First-principles data

According to r²SCAN+D3(BJ), a neutral Vac_Hf center in Hf₂VSnS₈ in P2/m (36-atom cell, from the pure elements) has a defect formation enthalpy ΔH_f of 8.35 eV. At the r²SCAN+rVV10 level, tungstenite (tungsten(IV) sulfide) in P6₃/mmc shows an electron band mass of 0.53 m_0. According to rev-vdW-DF2, TaNi2S3 in P21/m has a heat of formation of -0.75 eV/atom. According to r2SCAN meta-GGA, a Cd_In center in InAl₃P₄ in R3m (1 in 4) (remark: doubtful: the moment doesn't fit the electron count, so bands are partly filled on this k-mesh) has a total spin moment m_s of the cell of 0.556 Bohr magnetons and a highest spin magnetic moment among all atomic sites of 0.100 Bohr magnetons.